Calculated properties

HISS+SOC gives BiSb3Se6 (P21/m) a calculated band gap of 0.69 eV. HSE06 hybrid DFT gives rock-salt gallium telluride a calculated band gap of 0.00 eV. In experiments on GaTe (layered, C2/m), the band gap is 1.8 eV (0 K). DFT-LDA predicts that the (100) tetragonal YNi$_{2}$Sb$_{2}$ surface (P4/nmm) (8.7 Å slab) has a calculated band gap of 0.00 eV. HSE06 hybrid DFT gives the (100) monoclinic Ru$_{2}$Rh$_{3}$Pt$_{4}$ surface (C2/m) (16.4 Å slab) a calculated band gap of 0.00 eV. AM05 predicts that the (100) surface of BiF3 (Pnma) (13.0 Å film) has a calculated band gap of 4.45 eV. TASK predicts that the (001) monoclinic IrSbP surface (P2$_{1}$/c) (11.5 Å slab) has a calculated band gap of 0.00 eV. AM05 gives the (010) monoclinic Ca$_{3}$Cu$_{4}$Si$_{2}$ surface (C2/m) (8.0 Å slab) a calculated band gap of 0.00 eV. BLYP gives the (010) surface of Fe2Pt3 (Fdd2) (9.7 Å film) a calculated band gap of 0.00 eV. HISS gives the (100) orthorhombic ordered Ga$_{0.6}$Al$_{0.4}$P surface (Imm2) (3.9 Å slab) a calculated band gap of 3.09 eV. DFT-LDA predicts that the (100) tetragonal U$_{2}$Co$_{2}$In surface (P4/mbm) (11.0 Å slab) has a calculated band gap of 0.00 eV. rev-vdW-DF2 predicts that a (100)-oriented slab of MgHf$_{2}$Ni$_{2}$ (thickness ≈ 7 Å, indices referred to the ordered cell, Sc substituted for the outermost Hf) has a calculated band gap of 0.00 eV. HSE06+D3 gives PbZnTe2 (R3m) a calculated band gap of 1.20 eV. HSE06+D3 predicts that monoclinic In$_{2}$Ga$_{2}$S$_{3}$Se (Cm) has a calculated band gap of 1.94 eV. DFT-LDA gives hexagonal SiCo$_{3}$Ge$_{2}$ (P6/mmm) a calculated band gap of 0.00 eV. HSE06 hybrid DFT predicts that the (110) orthorhombic MnPt$_{3}$Cu surface (Cmcm) (7.6 Å slab) (remark: not the ground state) has a calculated band gap of 0.00 eV. r2SCAN+SOC predicts that YTi2Ir2 (I4/mmm) has a calculated band gap of 0.00 eV.